DFT results

When monoclinic CuAg3Zn2Ge2Se8 (C2, no. 5) is calculated with GGA-PBEsol, the energy of mixing from Ag2ZnGeSe4 and Cu2ZnGeSe4 in the I-42m structure is 5.937 meV/atom.
When monoclinic CuAgZnGeSe4 (C2, no. 5) is calculated with optPBE-vdW (remark: doubtful: it includes the strain energy of another functional's geometry), the energy of mixing from Ag2ZnGeSe4 and Cu2ZnGeSe4 in the I-42m structure is 5.129 meV/atom.